First-principles data

Compound  Space group  Theory  Nb 4d orbital occupancy per atom  Centre of gravity of the occupied Nb 4d states with respect to the top of the valence band [eV]  O 2p orbital occupancy per atom  Centre of gravity of the occupied O 2p states with respect to the top of the valence band [eV]
Li$_{2}$Nb$_{4}$O$_{11}$  C2/c  r2SCAN  2.5  -3.68  4.9  -2.24